DFT results

* the gas-phase insertion CoCl2 + SiCl2 → Co(SiCl3)Cl: ωB97X-D3(BJ) (remark: a ground state's spin is unsure) Co–Cl distance in the product (broken bond) 3.68 Å, Co-Cl Mayer BO (cleaved bond, product) 0.03, new Co–Si bond length in the product 2.38 Å, Co–Si Mayer bond order in the product (new bond) 0.93, new Si–Cl bond length in the product 2.05 Å, Si–Cl Mayer bond order in the product (new bond) 1.18